Simulation summary

La2HfZrO7 (space group Cm) (at 5 GPa) was studied in HSE06+BSE, where its refractive index at 589 nm including excitonic effects equals 2.296.